Within HSE06, the Ag$_3$F$_6$Mg (001) surface in P2$_1$/c, monoclinic (outermost layer F, subsurface Ag, from the bulk band edges) is found to have an E$_{vac}$ − E$_{VBM}$ of 7.9 eV.
the F$_2$O$_9$Pb$_2$Ti$_4$ (010) surface in C2/m, monoclinic (outermost layer F2O9Pb2Ti4, subsurface F2O9Pb2Ti4, from the bulk band edges) was studied in HSE06, where its E$_{vac}$ − E$_{VBM}$ equals 6.8 eV.
the Bi$_2$OSr$_4$ (001) surface in I4/mmm, tetragonal (outermost layer Sr, subsurface Bi, from the bulk band edges) was studied in r2SCAN+rVV10, where its E$_{vac}$ − E$_{VBM}$ equals 3.8 eV.
Within r2SCAN+rVV10, the (10-13) surface of CsCu3S2 in P-3m1 (ending in half a plane of CsCu2 over S, from the bulk band edges) is found to have an E$_{vac}$ − E$_{VBM}$ of 4.5 eV.